Simulation summary

Bi2SiO5 (space group Cmc21), -0.5% biaxial strain in the (100) plane by r²SCAN → volume 13.9 A^3/atom
SrCu2O2 (space group I41/amd), -2% uniaxial strain along [001] by GGA-PBEsol → volume 14.3 A^3/atom
Cd2Ge2AsP3 (space group C2), +2% uniaxial strain along [100] by r2SCAN+rVV10 → volume 23.0 A^3/atom
rhombohedral NaICl6 (space group #148) by PET-MAD-S 1.6+D3(BJ) (machine-learned potential) → volume 27.1 A^3/atom
orthorhombic ZnCuGaAl (space group #67) by r2SCAN+SOC → volume 14.4 A^3/atom
Pd4AuSn (space group C2/m), +1.5% uniaxial strain along [001] by rev-vdW-DF2 → volume 16.2 A^3/atom
VGa (space group Cmcm) by GGA-PBEsol → volume 13.7 A^3/atom
cubic NbOs3 (space group #221) by GGA-PBEsol → volume 14.7 A^3/atom